Computed values

HSE06 + SOC gives In0.875Ga0.125As0.875Sb0.125/In0.125Al0.875As0.125Sb0.875 on AlP0.125Sb0.875(110) a conduction band discontinuity ΔEc (positive if higher in the second layer) of 1.276 eV, a valence band discontinuity ΔEv (positive if higher in the first layer) of -0.136 eV, a calculated band gap Eg of the first layer of 0.180 eV and a calculated band gap Eg of the second layer of 1.320 eV.
HSE06 + SOC predicts that the indium phosphide/In₀.₈₇₅Ga₀.₁₂₅As₀.₈₇₅P₀.₁₂₅ heterojunction, pseudomorphic on InP(001) has a conduction band discontinuity ΔEc (positive if higher in the second layer) of -0.404 eV, a valence band discontinuity ΔEv (positive if higher in the first layer) of -0.496 eV, a calculated band gap Eg of the first layer of 1.384 eV and a calculated band gap Eg of the second layer of 0.485 eV.
r2SCAN+rVV10 with HSE06 band edges predicts that the orthorhombic TiP₂S₆(100)/orthorhombic zinc germanium nitride (010) interface has a valence band discontinuity ΔEv (positive if higher in the film) of -0.34 eV and a conduction band discontinuity ΔEc (positive if higher in the film) of -1.28 eV.
r2SCAN+rVV10 with HSE06 band edges gives Ti(0001) on Sn-ended SrSnO3(010) (orthorhombic perovskite structure) (remark: the interface didn't stay intact) an n-SBH of -0.11 eV.